intermetallic TiCo [Pm-3m, No. 221], -3.6% uniaxial strain along [111], other dimensions held by DFT (r2SCAN) => density of states within about 0.2 eV of the Fermi level 0.600 states/eV per atom, mean Fermi velocity 4.396 10⁵ m/s, spin polarisation near the Fermi level 68.89 %
Os2PO5 [I41/amd, No. 141], -3% uniaxial strain along [001], other dimensions held by DFT-PBEsol (remark: doubtful) => energy relative to the unstrained cell 7.739 meV/atom
SnGe3O8 [C2/m, No. 12], +2% uniaxial strain along [100] by GLLB-SC => mean electron effective mass 0.26 m_e
Ge2Sn3C3 [Pm, No. 6] by DFT (r2SCAN) => calculated band gap 0.00 eV
Cs2LiNF6 [Fm-3m, No. 225], at 9 GPa by WC => volume 12.7 Å³/atom
KBrCl6 [C2/m, No. 12], +1.5% shear strain between [100] and [010] by hybrid DFT (HSE06) (remark: doubtful: the step to a band edge, which was taken from another method's bands, may not hold here) => calculated smallest direct gap 3.133 eV
GeMn2F6 [P-31m, No. 162] by MACE-MPA-0 (machine-learned potential) => elastic constant C44 29.92 GPa, Poisson's ratio (Hill average) 0.354, longitudinal speed of sound in a polycrystal 5.475 km/s, transverse speed of sound in a polycrystal 2.606 km/s, elastic Debye temperature 354.5 K
intermetallic MnCo5Ga4 [P4/mmm, No. 123] by DFT (r2SCAN) (remark: doubtful: the cell isn't fully relaxed) => formation energy -0.21 eV/atom
Ba2Pt2Pd2As3 (barium platinum palladium arsenide) [I-4m2, No. 119], on the lattice of Ba2Pt2Pd2P3 by DFT-PBEsol => elastic constant C44 42.62 GPa, Poisson's ratio (Hill average) 0.369, longitudinal speed of sound in a polycrystal 4.497 km/s, transverse speed of sound in a polycrystal 2.046 km/s, elastic Debye temperature 254.4 K
BaAuP [P-6m2] by hybrid DFT (HSE06) => density of states within about 0.2 eV of the Fermi level 0.045 states/eV per atom
ZrMo3Se2Te6 [P3m1, No. 156] by PET-OMat-S (machine-learned potential) (remark: doubtful: it includes the strain energy of another functional's geometry) => formation energy -0.47 eV/atom
SnGeO4 [I-4, No. 82] by HSE06+BSE => binding energy of the lowest direct exciton 1.189 eV, energy of the lowest bright exciton 3.738 eV, refractive index at 589 nm with excitons 1.788
Zr3HfO8 (zirconium hafnium oxide) [Pmm2, No. 25] by PET-OMat-S+D3(BJ) (machine-learned potential) => volume 11.2 Å³/atom
CsKLiSb [P21/m] by PET-MAD-S 1.6+D3(BJ) (machine-learned potential) (remark: without LO-TO splitting) => highest zone-center phonon frequency 480 cm-1
tantalum pentoxide (Ta2O5) [C2/m, No. 12], at 12 GPa by TPSSh => calculated band gap 3.12 eV; vs lab value: Ta2O5 (phase not stated) at ambient pressure: band gap = 4.0 eV
Ta4Cr3C7 (tantalum chromium carbide) [R3, No. 146], spins parallel by DFT (LDA) (remark: doubtful) => volume 9.8 Å³/atom
intermetallic BeZrIrAl [F-43m, No. 216] by WC => volume 14.8 Å³/atom
AgAu3Ga4O8 (silver gold gallium oxide) [R-3m, No. 166] by GW (G0W0@r2SCAN) => calculated smallest direct gap 1.306 eV
intermetallic MnCo3Ga2 [P-3m1, No. 164], +2.4% uniaxial strain along [1-100] by MACE-MPA-0 (machine-learned potential) => volume 12.0 Å³/atom
Ga4AlBAs6 [P3m1, No. 156], +2% biaxial strain in the (11-20) plane, other dimensions held by DFT-PBEsol => calculated band gap 0.00 eV
K2ZrTiO6 [Cm], +0.8% uniaxial strain along [100] by GW (G0W0@r2SCAN) => calculated band gap 4.36 eV
Mg2CuAlSe4 (magnesium copper aluminum selenide) [I-4, No. 82], at 6 GPa by DFT (r2SCAN) => calculated band gap 2.46 eV
B4P3Sb [Amm2, No. 38] by DFT (r2SCAN) => lattice constant a 3.330 Å, lattice constant b 6.683 Å, lattice constant c 9.472 Å, density 4.063 g/cm³, mean distance to the nearest neighbour 1.991 Å
ScB3N4 [P-43m] by DFT-PBEsol => volume 7.7 Å³/atom
intermetallic Ti4FePd3 [P4/mmm, No. 123] by SevenNet-0 (machine-learned potential) => lowest optical phonon at the zone centre (negative if imaginary) 49.87 cm⁻¹
NbCr3Al2C2 [P3m1], -3% biaxial strain in the (0001) plane, other dimensions held by DFT (r2SCAN) => energy relative to the unstrained cell 33.15 meV/atom, mean in-plane stress, positive in tension -15.98 GPa
intermetallic Y2Ag2Cd3 [C2/m, No. 12] by r2SCAN+rVV10 => formation energy -0.32 eV/atom
carbon dioxide (CO2) [Cc, No. 9] by GLLB-SC => calculated band gap 11.24 eV
MoInF6 [Fm-3m] by DFT-PBEsol => formation energy -2.30 eV/atom
SrPb2SnTe3S [Pm, No. 6], +2% uniaxial strain along [100] by DFT (r2SCAN) => calculated smallest direct gap 1.135 eV
intermetallic PdAg6Au2In3 [P3m1, No. 156], on the lattice of PdNi6Au2In3 by TASK => density of states within about 0.4 eV of the Fermi level 0.221 states/eV per atom
Ca2Si3O8 [C2/m], +0.5% biaxial strain in the (001) plane by PET-OMat-S (machine-learned potential) => volume 10.8 Å³/atom